[r2SCAN+SOC] monoclinic Ag2HgSnTe3S (Cm, No. 8), p-type conduction (remark: The undoped crystal's own electrons and holes change the coefficient by 10 μV/K or more up to 10¹⁸ per cm³ at 300 K, up to 10¹⁹ at 600 K and up to 10²⁰ at 900 K, and the second set's often at heavier doping and lower temperature too. Those values, of which some even have their sign reversed, hang on the gap, and on giving electrons and holes the same relaxation time. r2SCAN usually makes a gap too narrow. HSE06 gives these bands a gap of 0.43 eV): thermoelectric power at 600 K and a carrier density of 1e+18 cm⁻³ = -87 uV/K, thermoelectric power at 600 K and a carrier density of 1e+19 cm⁻³ = 175 uV/K, thermoelectric power at 600 K and a carrier density of 1e+20 cm⁻³ = 209 uV/K, thermoelectric power at 600 K and a carrier density of 1e+21 cm⁻³ = 103 uV/K
[HSE06+SOC] Na3P3O6N3H3·H2O (C2), holes (remark: The holes are so heavy that they may hop rather than move in bands, which the calculation assumes): thermoelectric power at 600 K and a carrier density of 1e+18 cm⁻³ = 768 uV/K, thermoelectric power at 600 K and a carrier density of 1e+19 cm⁻³ = 569 uV/K, thermoelectric power at 600 K and a carrier density of 1e+20 cm⁻³ = 370 uV/K, thermoelectric power at 600 K and a carrier density of 1e+21 cm⁻³ = 168 uV/K
[HSE06+SOC] Ag2Ta4O11 (R-3c), holes: thermoelectric power at 600 K and a carrier density of 1e+18 cm⁻³ = 792 uV/K, thermoelectric power at 600 K and a carrier density of 1e+19 cm⁻³ = 594 uV/K, thermoelectric power at 600 K and a carrier density of 1e+20 cm⁻³ = 396 uV/K, thermoelectric power at 600 K and a carrier density of 1e+21 cm⁻³ = 200 uV/K
[r2SCAN+SOC] CaB2O4 (Pbcn), electrons: thermoelectric power at 600 K and a carrier density of 1e+18 cm⁻³ = -505 uV/K, thermoelectric power at 600 K and a carrier density of 1e+19 cm⁻³ = -309 uV/K, thermoelectric power at 600 K and a carrier density of 1e+20 cm⁻³ = -133 uV/K
[r2SCAN+SOC] stetindite (CeSiO4), p-type conduction: thermoelectric power at 600 K and a carrier density of 1e+18 cm⁻³ = 819 uV/K, thermoelectric power at 600 K and a carrier density of 1e+19 cm⁻³ = 621 uV/K, thermoelectric power at 600 K and a carrier density of 1e+20 cm⁻³ = 422 uV/K, thermoelectric power at 600 K and a carrier density of 1e+21 cm⁻³ = 226 uV/K
[r2SCAN+SOC] orthorhombic Zn3BeO4 (Pmn2_1, No. 31), electron transport: thermoelectric power at 600 K and a carrier density of 1e+18 cm⁻³ = -428 uV/K, thermoelectric power at 600 K and a carrier density of 1e+19 cm⁻³ = -236 uV/K, thermoelectric power at 600 K and a carrier density of 1e+20 cm⁻³ = -84 uV/K
[r2SCAN+SOC] Nd(OH)2Cl (P21/m), electrons: thermoelectric power at 600 K and a carrier density of 1e+18 cm⁻³ = -587 uV/K, thermoelectric power at 600 K and a carrier density of 1e+19 cm⁻³ = -390 uV/K, thermoelectric power at 600 K and a carrier density of 1e+20 cm⁻³ = -204 uV/K, thermoelectric power at 600 K and a carrier density of 1e+21 cm⁻³ = -76 uV/K
[HSE06+SOC] orthorhombic BaAg2SnSe4 (I222, No. 23), p-type conduction: thermoelectric power at 600 K and a carrier density of 1e+18 cm⁻³ = 459 uV/K, thermoelectric power at 600 K and a carrier density of 1e+19 cm⁻³ = 265 uV/K, thermoelectric power at 600 K and a carrier density of 1e+20 cm⁻³ = 102 uV/K
[HSE06+SOC] TeSe2 (R-3m), electrons: thermoelectric power at 600 K and a carrier density of 1e+18 cm⁻³ = -180 uV/K, thermoelectric power at 600 K and a carrier density of 1e+19 cm⁻³ = -187 uV/K, thermoelectric power at 600 K and a carrier density of 1e+20 cm⁻³ = -79 uV/K
[r2SCAN+SOC] tetragonal SrLa2Ta2N6 (I4/mmm, No. 139), electron transport (remark: The undoped crystal's own electrons and holes change the coefficient by 10 μV/K or more up to 10¹⁹ per cm³ at 600 K and up to 10²⁰ at 900 K, and the second set's often at heavier doping and lower temperature too. Those values hang on the gap, and on giving electrons and holes the same relaxation time. r2SCAN usually makes a gap too narrow. HSE06 gives these bands a gap of 0.85 eV): thermoelectric power at 600 K and a carrier density of 1e+18 cm⁻³ = -216 uV/K, thermoelectric power at 600 K and a carrier density of 1e+19 cm⁻³ = -353 uV/K, thermoelectric power at 600 K and a carrier density of 1e+20 cm⁻³ = -219 uV/K, thermoelectric power at 600 K and a carrier density of 1e+21 cm⁻³ = -62 uV/K
[HSE06+SOC] tetragonal NaAuF4 (I4/mcm, No. 140), electron transport: thermoelectric power at 600 K and a carrier density of 1e+18 cm⁻³ = -808 uV/K, thermoelectric power at 600 K and a carrier density of 1e+19 cm⁻³ = -610 uV/K, thermoelectric power at 600 K and a carrier density of 1e+20 cm⁻³ = -412 uV/K, thermoelectric power at 600 K and a carrier density of 1e+21 cm⁻³ = -214 uV/K
[r2SCAN+SOC] rhombohedral Ba3Bi2O8 (R-3m, No. 166), p-type conduction: thermoelectric power at 600 K and a carrier density of 1e+18 cm⁻³ = 726 uV/K, thermoelectric power at 600 K and a carrier density of 1e+19 cm⁻³ = 528 uV/K, thermoelectric power at 600 K and a carrier density of 1e+20 cm⁻³ = 334 uV/K, thermoelectric power at 600 K and a carrier density of 1e+21 cm⁻³ = 170 uV/K